Computed values

With DFT-PBEsol, we obtain for Zn3SeTe2 [P3m1] a conduction-band effective mass of 0.09 m_e.